We ran PBEsol on V2SiAs2S2 [P-6m2, hexagonal] and found that its calculated band gap is 0.00 eV.
We ran PBEsol+DMFT on AuNi3Sn3 [Cm] and found that its calculated band gap is 0.00 eV.
When MnPd2Ga [I4/mmm] is calculated with r2SCAN, the calculated band gap is 0.00 eV.
We ran M05 on Al3B2Sb3As2 [R3m] (remark: doubtful: the k-mesh, or the interpolation on it, may be too coarse) and found that its calculated band gap is 0.79 eV.